First-principles data

wurtzite AlN with Mg on 25% of the cation sites and Hf on 25% of the cation sites, with the dopants filling whole columns along c, stress-free, Al24Mg12Hf12N48 cell / PBEsol / basal-plane static dielectric constant at fixed strain: 9.59 / static dielectric constant parallel to c at constant strain, ε∥^S: 17.69
wurtzite GaN with 8.33% Zn and 8.33% Hf on the cation sublattice, (0001) growth plane, +2% biaxial strain, disorder represented by a single quasi-random Ga40Zn4Hf4N48 supercell / r2SCAN+rVV10 (remark: not checked against measurements) / basal-plane static dielectric constant at fixed strain: 10.75 / static dielectric constant parallel to c at constant strain, ε∥^S: 13.32
wurtzite-structure ZnO with 8.33% of its cation sites occupied by Cd, (0001) growth plane, 0% biaxial strain, disorder represented by a single quasi-random Zn44Cd4O48 supercell / PBEsol (remark: not checked against measurements; the gap is narrow, which makes responses unsure) / basal-plane static dielectric constant at fixed strain: 10.59 / static dielectric constant parallel to c at constant strain, ε∥^S: 11.40
wurtzite-structure GaN with 16.7% of its cation sites occupied by Fe, cell and ions relaxed to zero stress, single Ga40Fe8N48 SQS cell / r2SCAN+rVV10 (remark: not checked against measurements; an electronic state is unsure) / basal-plane static dielectric constant at fixed strain: 10.50 / static dielectric constant parallel to c at constant strain, ε∥^S: 11.70